When ordered GaI0.5Br0.5 (C2/m) is calculated with PET-OMat-S+D3(BJ) (machine-learned potential), the mean atomic volume is 34.5 Å³/atom.
When ZrTi2VN4 (R3m) is calculated with GGA-PBEsol, the mean atomic volume is 9.7 Å³/atom.